Formula, Case, Method, Remark, Result
In2O3 (amorphous), "In atom (bonded to 5 O; to 6 O without the defect; 2.64 Å from the defect) at an O vacancy (charge 0; the missing O was bonded to 4 In; nearest metals In at 1.7 Å, In at 2.2 Å, In at 2.3 Å, In at 2.6 Å and In at 3.8 Å)", r²SCAN, "such values missed their lab check, which had only other elements; a learned potential made the glass; it may ionize in a larger cell; includes a lasting rearrangement of the glass", C_Q (e²qQ/h) of ¹¹⁵In -327 MHz; EFG asymmetry parameter η 0.63
amorphous In-Ga-O with In:Ga = 2:1, "In atom (with a share of the trapped electrons; neighbours O at 2.07, 2.12 and 2.21 Å; nearest metal Ga at 2.58 Å; 1.93 Å from the defect) at an O vacancy holding one H (charge -1; as H on metal; the missing O was bonded to 2 In and 2 Ga; nearest metals In at 1.9 Å, Ga at 1.9 Å, Ga at 2.1 Å, In at 2.6 Å and Ga at 3.5 Å)", HSE06 on r²SCAN geometries, "such values missed their lab check, which had only other elements; a learned potential made the glass; metals trap two of the electrons, and in HSE06 such forms are almost never as stable as charge +1", C_Q (e²qQ/h) of ¹¹⁵In -452 MHz; EFG asymmetry parameter η 0.31
amorphous In-Zn-O with In:Zn = 5:1, "In atom (bonded to 5 O; 3.75 Å from the defect) at interstitial H (charge +1; as a hydroxyl; nearest metals In at 2.6 Å, In at 2.7 Å, In at 2.8 Å, In at 2.9 Å and In at 3.1 Å)", HSE06 on r²SCAN geometries, "such values missed their lab check, which had only other elements; a learned potential made the glass", C_Q (e²qQ/h) of ¹¹⁵In 225 MHz
amorphous In-Zn-O with In:Zn = 2:1, "In atom (bonded to 5 O and 1 H; to 6 O without the defect; 1.97 Å from the defect) at interstitial H (charge -1; as H on metal; nearest metals In at 1.9 Å, In at 2.0 Å, In at 2.2 Å, In at 3.0 Å and Zn at 3.3 Å)", HSE06 on r²SCAN geometries, "such values missed their lab check, which had only other elements; a learned potential made the glass; usually not the lowest form at this charge; includes a lasting rearrangement of the glass", C_Q (e²qQ/h) of ¹¹⁵In -106 MHz
"amorphous multicomponent oxide with In, Ga and Zn cations in a mole ratio of 3:1:1", "In atom (bonded to 5 O; 3.52 Å from the defect) at interstitial H (charge -1; as a hydroxyl; nearest metals Ga at 2.5 Å, In at 2.6 Å, In at 2.6 Å, Ga at 2.6 Å and In at 3.1 Å)", r²SCAN, "such values missed their lab check, which had only other elements; a learned potential made the glass; metals trap two of the electrons, and in HSE06 such forms are almost never as stable as charge +1", C_Q (e²qQ/h) of ¹¹⁵In 237 MHz; EFG asymmetry parameter η 0.86
amorphous In-Ga-O with In:Ga = 3:1, "In atom (bonded to 5 O at 2.09 to 2.17 Å), defect-free, quenched sample 7", HSE06 on r²SCAN geometries, "such values missed their lab check, which had only other elements; a learned potential made the glass", C_Q (e²qQ/h) of ¹¹⁵In 195 MHz
amorphous In-Ga-Zn oxide (In:Ga:Zn = 5:1:6), "In atom (bonded to 4 O and 1 H; to 5 O without the defect; 2.26 Å from the defect) at an O vacancy holding one H (charge +1; as H on metal; the missing O was bonded to 3 In and 1 Ga; nearest metals Ga at 1.7 Å, In at 2.4 Å, In at 2.4 Å, In at 2.8 Å and Zn at 3.5 Å)", r²SCAN, "such values missed their lab check, which had only other elements; a learned potential made the glass", C_Q (e²qQ/h) of ¹¹⁵In -212 MHz; EFG asymmetry parameter η 0.22
"amorphous multicomponent oxide with In, Ga and Zn cations in a mole ratio of 4:1:1", "In atom (neighbours O at 2.16, 2.22, 2.27, 2.32 and 2.49 Å; H at 1.78 Å; nearest metal Zn at 3.15 Å; 1.78 Å from the defect) at two interstitial H from a split H2 (charge 0; as one H on metal and a hydroxyl; the metals nearest to either H are In at 1.8 Å, In at 2.6 Å, In at 2.6 Å, In at 2.6 Å and In at 2.7 Å)", r²SCAN, "such values missed their lab check, which had only other elements; a learned potential made the glass", C_Q (e²qQ/h) of ¹¹⁵In -352 MHz; EFG asymmetry parameter η 0.35
InGaZnO4 (amorphous), "In atom (bonded to 5 O; 3.02 Å from the defect) at an O vacancy holding one H (charge -1; as H on metal; the missing O was bonded to 3 In; nearest metals In at 1.7 Å, In at 1.8 Å, In at 2.2 Å, Zn at 3.1 Å and In at 3.2 Å)", HSE06 on r²SCAN geometries, "such values missed their lab check, which had only other elements; a learned potential made the glass; it may ionize in a larger cell; metals trap two of the electrons, and in HSE06 such forms are almost never as stable as charge +1", C_Q (e²qQ/h) of ¹¹⁵In 330 MHz
"amorphous multicomponent oxide with In, Ga and Zn cations in a mole ratio of 2:1:1", "In atom (bonded to 6 O at 2.07 to 2.23 Å) (the higher in coupling of 2 such), defect-free, quenched sample 8", HSE06 on r²SCAN geometries, "such values missed their lab check, which had only other elements; a learned potential made the glass; the sign means little, as η is near 1", C_Q (e²qQ/h) of ¹¹⁵In 139 MHz